Calculations on Hf7ZrO16 (P1) with BSE on r2SCAN yield a linear dichroism in O K-edge XAS of 2.73 Mb and an E$_{CBM}$ − E$_{peak}$ for the first O K-edge XANES peak (BSE) of 0.6 eV. Calculations on NbNOF$_6$ (P$\bar{1}$, #2) with BSE on r2SCAN yield a linear dichroism in O K-edge XAS of 15.14 Mb and an E$_{CBM}$ − E$_{peak}$ for the first O K-edge XANES peak (BSE) of 7.4 eV. Calculations on (NO)(PF$_6$) (R3, #146) with BSE on r2SCAN yield a linear dichroism in O K-edge XAS of 15.82 Mb and an E$_{CBM}$ − E$_{peak}$ for the first O K-edge XANES peak (BSE) of 8.6 eV. Calculations on Cu3Mg2SbO6 (R-3c) with BSE on r2SCAN yield a linear dichroism in O K-edge XAS of 1.60 Mb and an E$_{CBM}$ − E$_{peak}$ for the first O K-edge XANES peak (BSE) of -0.3 eV.